Simulation summary

[PBEsol on r2SCAN geometries] niobium (Im3̄m), migration of the Pd interstitial (remark: not checked against measurements): solution energy at the highest saddle (against bulk Pd) = 2.92 eV
[r2SCAN+rVV10 on r2SCAN geometries] extra Co atom in borophosphosilicate glass at a 3:2:14 ratio of B to P to Si, charge state 0, averaged over cells (remark: not checked against measurements; the glass is a bond-switching model): barrier to migrate 10 Å from its lowest site = 2.13 eV
[r2SCAN meta-GGA] Mo at the Σ9 (114)[1-10] symmetric tilt grain boundary in fcc Ir, 0.8 solute atoms per nm² (remark: this method missed its lab check; a lower structure may exist): segregation energy from its most stable site in bulk Ir (negative if bound) (most stable site) = -0.34 eV
[rev-vdW-DF2] AlCpCl adsorbed on Al-terminated D023-ZrAl3(110) (remark: this method missed its lab check): formation energy (against Al(s), CH4(g), HCl(g) and H2(g)) = 3.13 eV
[HSE06 hybrid DFT] β-gallium oxide, Sn–Li complex (SnGa–LiGa), charge +1, spin 1, on the Ga site with 4 O at a mean 1.84 Å and the Ga site with 6 O at a mean 2.00 Å, about Cs symmetry, nucleus: Li with 4 O at 1.83 to 1.93 Å, part of the defect, 1.93 Å from the atom with the most spin: principal ⁷Li hyperfine value (smallest in size) = -0.98 MHz, principal ⁷Li hyperfine value (middle in size) = -3.45 MHz, principal ⁷Li hyperfine value (largest in size) = -5.99 MHz
[r2SCAN + harmonic transition-state theory] a Si dangling bond (backed by two C and one N) near the interface of nitrided SiO2 on 4H-SiC(11-20), 0.6 Å into the 4H-SiC from interface 1, total charge 0, reaction: Si• + H2O → Si-OH + H (remark: one path at one site in one model; the bonds that change differ from those named; the reactants have a lower arrangement; only H's modes are counted; no tunnelling; not checked against measurements): kinetic isotope effect on the forward rate, hydrogen over deuterium (at 125 °C) = 7.3, kinetic isotope effect on the forward rate, hydrogen over deuterium (at 400 °C) = 3.2
[ωB97X-D3(BJ)] the gas-phase protolysis VCl4 + HCOOH → V(HCOO)Cl3 + HCl: V-Cl distance (reacting bond in the first reactant) = 2.12 Å, V-Cl Mayer bond order (reacting bond in the first reactant) = 1.20, Hirshfeld charge on the V in the first reactant = 0.34 e, H-O distance (reacting bond in the second reactant) = 0.97 Å, H-O Mayer bond order (reacting bond in the second reactant) = 0.95
[rev-vdW-DF2] bare hexagonal La2O3(0001), ordered monolayer of the sulfonic acid C8H18O3S (R-SO3H → RSO3* + H*, R = octyl, H* on a surface anion), 3.74 molecules per nm², 2 per cell (remark: includes a rearrangement of the surface): number of gauche bonds in the tails = 0 per cell, mean number of bonds to the surface = 4 per molecule, mean bond length from the molecule's O to the surface's La = 2.80 Å